Within r2SCAN+U shifted to the HSE06 gap, MnPaReO6 [P-31c] is found to have a calculated absorption onset energy minus bandgap of 0.07 eV, an absorption threshold for vertical transitions at α = 10 μm⁻¹ of 1.58 eV, an α_dir(589 nm) of 2.0 per μm and an ideal solar conversion efficiency of a 0.5 micron thick PV cell without phonon-assisted absorption of 19.7 %.

Within r2SCAN+rVV10 shifted to the HSE06 gap, Tl2AgNbS4 [Fddd] is found to have a calculated absorption onset energy minus bandgap of 0.41 eV, an absorption threshold for vertical transitions at α = 10 μm⁻¹ of 3.16 eV, an α_dir(589 nm) of 0.00 per μm and an ideal solar conversion efficiency of a 0.5 micron thick PV cell without phonon-assisted absorption of 5.7 %.

Within r2SCAN+rVV10 shifted to the HSE06 gap, Na4Au2BiSb [Amm2] is found to have a calculated absorption onset energy minus bandgap of 0.28 eV, an absorption threshold for vertical transitions at α = 10 μm⁻¹ of 1.07 eV, an α_dir(589 nm) of 51 per μm and an ideal solar conversion efficiency of a 0.5 micron thick PV cell without phonon-assisted absorption of 19.8 %.

Within r2SCAN shifted to the HSE06 gap + spin-orbit coupling, K2Sc2ZrTe6 [C2/m] is found to have a calculated absorption onset energy minus bandgap of 0.50 eV, an absorption threshold for vertical transitions at α = 10 μm⁻¹ of 1.80 eV, an α_dir(589 nm) of 24 per μm and an ideal solar conversion efficiency of a 0.5 micron thick PV cell without phonon-assisted absorption of 14.7 %.